Ni5Ge3 (C2/c) / r2SCAN / computed band gap 0.00 eV
BaLa<sub>2</sub>O<sub>4</sub> (Pnma), Vac<sub>O</sub> center, 4c site (0.49, 0.25, 0.28), most favorable growth conditions for this defect / r2SCAN with HSE06 band edges (remark: further charges may be stable) / formation energy with Fermi level at valence band top (charge +2) -6.15 eV / formation energy with Fermi level at valence band top (charge +1) -3.06 eV / formation energy with Fermi level at valence band top (charge 0) 1.26 eV
GaP (F-43m), nitrogen diffusing interstitially, zinc-blende, q=-1 / HSE06 / migration barrier (in all three dimensions) 2.06 eV
rutile TiO<sub>2</sub> (P4<sub>2</sub>/mnm), Nb<sub>Ti</sub>-Vac<sub>O</sub> associate / HSE06 (remark: sensitive to the host's soft mode; Nb_Ti–v_O(+3) may not be converged) / transition level above valence band (+3/0) 3.15 eV / transition level below conduction band (+3/0) 0.24 eV
ZrO<sub>2</sub>, nitrogen–vacancy pair moving on the oxygen sublattice, monoclinic, q=+1 / RPA+ on r2SCAN's orbitals (remark: this method missed its lab check) / migration barrier (within the (1 0 0) plane) 2.16 eV
BaCrC (P4/nmm) / r2SCAN+rVV10 / layer thickness between outermost nuclei 5.52 Å / layer strain when freed -0.8 % / layer spacing in the crystal 9.51 Å / shortest contact between layers 4.78 Å
tetragonal SiS<sub>2</sub>, Ti<sub>Si</sub> center / r2SCAN with HSE06 band edges / unpaired electrons (charge +1) 1 / unpaired electrons (charge 0) 0.00 / unpaired electrons (charge -1) 1
monoclinic Ga<sub>2</sub>O<sub>3</sub>, Vac<sub>O</sub>-H<sub>i</sub> associate / HSE06 (remark: the atom fills the vacancy) / net spin moment (charge +1) 0 μB
collinsite (Ca<sub>2</sub>Mg(PO<sub>4</sub>)<sub>2</sub>·2H<sub>2</sub>O), La<sub>Ca</sub> center, growth conditions giving the lowest defect formation energy / r2SCAN with HSE06 band edges (remark: further charges may be stable) / formation energy with Fermi level at valence band top (charge +1) -2.45 eV
Zn2Si2AsP3 (C2), Cr on Zn's site / r2SCAN with HSE06 band edges / transition level above valence band (+1/0) 0.54 eV / transition level below conduction band (+1/0) 1.36 eV / transition level above valence band (0/-1) 1.39 eV / transition level below conduction band (0/-1) 0.51 eV
Au<sub>0.746</sub>Rh<sub>0.254</sub> (Fm-3m), random mixed crystal / r2SCAN / mixing energy 108.8 meV/atom / interaction parameter 0.574 eV per shared site / density 17.37 g/cm³ / volume above Vegard's law 0.2 %
beta-Al2TiO5 (Cmcm), interstitial H / r2SCAN with HSE06 band edges / zero phonon line (hole capture at charge 0) 3.85 eV / relaxation energy (hole capture at charge 0) 0.69 eV / mean phonon energy (hole capture at charge 0) 94 meV / lower bound on the Huang Rhys factor (hole capture at charge 0) 7.3 / classical barrier to nonradiative capture (hole capture at charge 0) 3.64 eV / emission peak if radiative (hole capture at charge 0) 3.16 eV